DFT results

[r2SCAN with HSE06 band edges] rock salt magnesium sulfide [Fm-3m], point defect V_Mg: N_unpaired (q = +3) = 1, N_unpaired (q = +2) = 0.00, N_unpaired (q = -1) = 1, N_unpaired (q = -2) = 0.00
[r2SCAN+rVV10 with HSE06 band edges] ordered GeSe0.5S0.5 [P21/m], point defect Ga_Ge, Wyckoff position 2e at (0.36, 0.25, 0.88): N_unpaired (q = +1) = 0.00, N_unpaired (q = 0) = 1, N_unpaired (q = -1) = 0.00
[r2SCAN+rVV10 with HSE06 band edges] CaAl2Si2-type BaMg2As2 [P-3m1], Ba vacancy (remark: further charges may be stable): N_unpaired (q = -1) = 1, N_unpaired (q = -2) = 0.00
[r2SCAN with HSE06 band edges] monoclinic zinc tungstate, point defect Al_Zn (remark: further charges may be stable): N_unpaired (q = +1) = 0.00, N_unpaired (q = 0) = 1
[r2SCAN with HSE06 band edges] Sr4Cu2O7 [P21/c], N on O's site, site 2a at 0 0 0: N_unpaired (q = +2) = 1, N_unpaired (q = +1) = 0.00, N_unpaired (q = 0) = 1
[r2SCAN with HSE06 band edges] CaAl2SiO6 [Cc], point defect V_O, site 4a: 0.37 0.22 0.08 (remark: further charges may be stable): N_unpaired (q = +2) = 0.00, N_unpaired (q = +1) = 1, N_unpaired (q = 0) = 0.00
[r2SCAN with HSE06 band edges] olivine-type Mg2SnS4, point defect N_S, Wyckoff position 4c at (0.41, 0.25, 0.3): N_unpaired (q = +3) = 0.00, N_unpaired (q = 0) = 1, N_unpaired (q = -1) = 0.00
[r2SCAN+rVV10 with HSE06 band edges] C10H6N2O4 [P-1], point defect V_N, 2i position, fractional coordinates 0.42, 0.03, 0.19: N_unpaired (q = +1) = 0.00, N_unpaired (q = 0) = 1, N_unpaired (q = -1) = 0.00